Calculated properties

Compound	Space group	Method	Remark	Result
ZrWS2	Pmm2	PET-MAD-S 1.6 (machine-learned potential)	-	VRH shear modulus G 69.92 GPa; VRH Young's modulus 184.0 GPa; Voigt-Reuss-Hill Poisson ratio ν<sub>VRH</sub> 0.316; isotropic aggregate V<sub>P</sub> 5.418 km/s; transverse elastic wave velocity in the polycrystal 2.812 km/s; Debye characteristic temperature from elastic data 372.4 K
delafossite silver indium oxide	R-3m	DFT-PBEsol	-	VRH shear modulus G 31.62 GPa; VRH Young's modulus 87.43 GPa; stiffness matrix element C11 170.5 GPa; stiffness matrix element C12 73.09 GPa; stiffness matrix element C13 90.65 GPa
AlGa4PAs4	Cm	SevenNet-l3i5+D3(BJ) (machine-learned potential)	-	VRH shear modulus G 30.51 GPa; VRH Young's modulus 79.81 GPa; Voigt-Reuss-Hill Poisson ratio ν<sub>VRH</sub> 0.308; hardness (Vickers, empirical estimate) 4.607 GPa; isotropic aggregate V<sub>P</sub> 4.811 km/s; transverse elastic wave velocity in the polycrystal 2.535 km/s
MgZnSn2O6	R3	SevenNet-l3i5 (machine-learned potential)	-	VRH shear modulus G 56.43 GPa; VRH Young's modulus 149.4 GPa; stiffness matrix element C11 264.6 GPa; stiffness matrix element C12 122.7 GPa; stiffness matrix element C13 79.08 GPa; stiffness matrix element C33 202.5 GPa
ScAlGaN3	P3m1	PET-OMAD-S (machine-learned potential)	-	VRH shear modulus G 141.0 GPa; VRH Young's modulus 349.9 GPa; stiffness matrix element C11 453.4 GPa; stiffness matrix element C12 130.7 GPa; stiffness matrix element C13 91.98 GPa; stiffness matrix element C33 489.3 GPa
In2PSb	P-4m2	PET-OMat-S (machine-learned potential)	-	VRH shear modulus G 23.89 GPa; VRH Young's modulus 61.02 GPa; stiffness matrix element C11 84.32 GPa; stiffness matrix element C12 17.76 GPa; stiffness matrix element C13 34.90 GPa; stiffness matrix element C33 66.67 GPa
CrFe<sub>2</sub>	Fmmm	SevenNet-l3i5 (machine-learned potential)	doubtful: it relaxed to a cell whose proportions differ from the given one's by over 8%	VRH shear modulus G 52.22 GPa; VRH Young's modulus 137.0 GPa
ScAl2F9	P4/mmm	PET-MAD-S 1.6+D3(BJ) (machine-learned potential)	-	VRH shear modulus G 61.45 GPa; VRH Young's modulus 156.7 GPa; stiffness matrix element C11 296.7 GPa; stiffness matrix element C12 27.97 GPa; stiffness matrix element C13 23.96 GPa; stiffness matrix element C33 298.6 GPa
PtNiAl3	P3m1	SevenNet-0 (machine-learned potential)	-	VRH shear modulus G 37.99 GPa; VRH Young's modulus 104.3 GPa; stiffness matrix element C11 186.8 GPa; stiffness matrix element C12 114.3 GPa; stiffness matrix element C13 97.85 GPa; stiffness matrix element C33 239.1 GPa
Hf<sub>2</sub>O<sub>8</sub>TaW	Cmmm	PET-OMat-S (machine-learned potential)	-	VRH shear modulus G 87.82 GPa; VRH Young's modulus 231.6 GPa; Voigt-Reuss-Hill Poisson ratio ν<sub>VRH</sub> 0.319; isotropic aggregate V<sub>P</sub> 5.963 km/s; transverse elastic wave velocity in the polycrystal 3.076 km/s; Debye characteristic temperature from elastic data 439.9 K
ordered InGa₀.₅Al₀.₅O₃	P-6m2, #187	DFT-PBE	-	VRH shear modulus G 79.63 GPa; VRH Young's modulus 207.5 GPa; stiffness matrix element C11 269.3 GPa; stiffness matrix element C12 136.8 GPa; stiffness matrix element C13 122.8 GPa
PbGe	F-43m	SevenNet-l3i5 (machine-learned potential)	-	VRH shear modulus G 3.36 GPa; VRH Young's modulus 9.76 GPa; stiffness matrix element C11 39.19 GPa; stiffness matrix element C12 29.58 GPa; stiffness matrix element C44 2.64 GPa; Voigt-Reuss-Hill Poisson ratio ν<sub>VRH</sub> 0.450
AlGaSb2	P4/mmm	SevenNet-l3i5 (machine-learned potential)	-	VRH shear modulus G 20.60 GPa; VRH Young's modulus 55.55 GPa; stiffness matrix element C11 85.66 GPa; stiffness matrix element C12 61.52 GPa; stiffness matrix element C13 34.51 GPa; stiffness matrix element C33 116.9 GPa
Al<sub>2</sub>CHf<sub>4</sub>N	P-3m1	PET-OMat-S (machine-learned potential)	-	VRH shear modulus G 94.43 GPa; VRH Young's modulus 231.8 GPa; stiffness matrix element C11 264.5 GPa; stiffness matrix element C12 66.78 GPa; stiffness matrix element C13 90.94 GPa; stiffness matrix element C33 249.3 GPa
Co<sub>4</sub>Fe<sub>3</sub>Ge<sub>3</sub>Ni<sub>2</sub>	P-3m1	PET-OMat-S (machine-learned potential)	-	VRH shear modulus G 27.02 GPa; VRH Young's modulus 76.72 GPa; stiffness matrix element C11 247.1 GPa; stiffness matrix element C12 128.6 GPa; stiffness matrix element C13 100.8 GPa; stiffness matrix element C33 281.6 GPa
HfPtSe<sub>4</sub>	P2/m	rVV10	-	VRH shear modulus G 19.47 GPa; VRH Young's modulus 49.92 GPa; Voigt-Reuss-Hill Poisson ratio ν<sub>VRH</sub> 0.282